[r2SCAN+rVV10] Lu-substituted m-phase HfO2 (P21/c) with a Lu cation fraction of 6.25% and a compensating O-vacancy fraction of 1.56%, Hf30Lu2O63 SQS supercell, one configuration, matched to the polar phase's (111) plane at +2% biaxial strain, own lowest-energy orientation: mean qB(Lu) = 2.19 e, mean qB(Hf) = 2.72 e, mean qB(O) = -1.36 e